With r²SCAN+rVV10, we obtain for the reaction N-SiH(NMe2)2* + N2H4 → N-SiH(NMe2)(NHNH2)* + HNMe2 (co-reactant's ligand exchange; following N-H* + SiH(NMe2)3 → N-SiH(NMe2)2* + HNMe2; the grafted Si is bonded to one NH of the surface) on NH2/NH-terminated β-Si3N4(0001) (6.0 NH2 nm⁻², 6.0 NH nm⁻²) (periodic surface cell, 1.50 nm²) a transition-state interatomic distance of the H–N bond made in the reaction of 1.33 angstrom, a transition-state interatomic distance of the Si–N bond made in the reaction of 1.90 angstrom, a d(N–H) at the TS (bond cleaved) of 1.25 angstrom, a d(Si–N) at the TS (bond cleaved) of 2.02 angstrom and a lower bound on ν_imag at the transition state of 1200 cm^-1.
Calculations on the reaction O-Hf(C5H5)(NMe2)2* → O-Hf(C5H5)(NMeCH2)* + HNMe2 (hydrogen transfer between ligands; following O-H* + HfCp(NMe2)3 → O-Hf(C5H5)(NMe2)2* + HNMe2; the grafted Hf is bonded to one O of the surface) on hydroxylated α-cristobalite SiO2(101) with 4.9 single silanols per nm² (periodic surface cell, 1.63 nm²) with r²SCAN+rVV10 yield a transition-state interatomic distance of the H–N bond made in the reaction of 1.31 angstrom, a transition-state interatomic distance of the Hf–C bond made in the reaction of 2.44 angstrom, a d(C–H) at the TS (bond cleaved) of 1.51 angstrom, a d(Hf–N) at the TS (bond cleaved) of 2.17 angstrom and a lower bound on ν_imag at the transition state of 1379 cm^-1.
With r²SCAN+rVV10, we obtain for the reaction phenol → OPh* + H* (by O-H scission, with the H going to the surface's N) on clean TiN(100) surface (simulation cell cross-section 1.16 nm²) a dTS(H–N) of the bond formed in the reaction of 1.35 angstrom, a dTS(O–H) of the bond cleaved in the reaction of 1.19 angstrom, a TS imaginary frequency (lower bound) of 1046 cm^-1 and a ΔE_ZPE of the transition state with respect to the isolated reactants of -0.12 eV.